The (0001) surface of Sc3Ru4Zn5 (P-3m1) was studied in r2SCAN, where its electron work function equals 3.39 eV.